Within BLYP, K4Nb6O17 (Pna21, #33) (remark: the highest of several in any direction) is found to have a LO phonon at Γ of 884 cm⁻¹.
Within r2SCAN+D4, O7P2Si (Pa-3, #205) (remark: the highest of several) is found to have a LO phonon at Γ of 1353 cm⁻¹.